DFT results

- surface-hydroxylated (-111)-oriented monoclinic HfO2 carrying 2.3 terminally bound and 2.3 bridged OH per nm², reaction O-H* + Ru(dmbd)(CO)3 → O-Ru(CO)3(dmbd·H)* (Ru(dmbd)(CO)3 = tricarbonyl(2,3-dimethylbutadiene)ruthenium), cell footprint 1.31 nm²: rev-vdW-DF2//r2SCAN+rVV10 (remark: not checked against measurements) ΔE, separated reactants → adsorbed products, annealed surface -0.21 eV
- clean TiN(100), reaction [C6H6N]* + RuCpEt(CO)2 → [C6H6N]Ru(C5H5)Et(CO)* + CO (RuCpEt(CO)2 = dicarbonyl(cyclopentadienyl)(ethyl)ruthenium) at a full inhibitor layer of aniline (bound by aniline → C6H6N* + ½ H2; 4.5 per nm²), less one molecule per cell,, 10 Pa gas pressure, 1.78 nm² cell: transition-state theory on r2SCAN+rVV10 (remark: not checked against measurements; from a constrained structure, not a true saddle; with estimated vibrations) log10 of the attempt frequency for reaction from the adsorbed state in s⁻¹ at 250 °C 13.1, base-10 logarithm of the unimolecular rate constant from the adsorbed state in s⁻¹ at 250 °C -19.6
- clean (110) surface of tungsten, ZrCl4 adsorbed on a full inhibitor layer of butanethiol (bound by BuSH → C4H9S* + ½ H2; 6.1 per nm²), less one molecule per cell,, cell footprint 1.48 nm²: transition-state theory on r2SCAN+rVV10 (remark: not checked against measurements; it binds more strongly between the inhibitors; rates may be too high at low temperature; the reference layer relaxed to a lower form; with estimated vibrations) Arrhenius desorption activation energy of the intact molecule at 250 °C 0.40 eV, log10 of the pre-exponential factor for molecular desorption in s⁻¹ at 250 °C 16.4, 150 °C rate constant for desorption as the intact molecule, as log10(k/s⁻¹) 11.5, 250 °C rate constant for desorption as the intact molecule, as log10(k/s⁻¹) 12.5, 350 °C rate constant for desorption as the intact molecule, as log10(k/s⁻¹) 13.1
- a-SiO2 (4.1 OH/nm²), TiI4 adsorbed on a full inhibitor layer of (dimethylamino)trimethylsilane (bound by SiMe3(NMe2) + H* → SiC3H9* + C2H7N; 2.8 per nm²), 10 Pa gas pressure, 1.45 nm² cell: transition-state theory on optB88-vdW//r2SCAN+rVV10 (remark: not checked against measurements; one patch of a glass that a learned potential made; the slab has a lower form; with estimated vibrations) base-10 logarithm of the equilibrium fractional coverage of the intact adsorbate at 400 °C, without reactions -9.7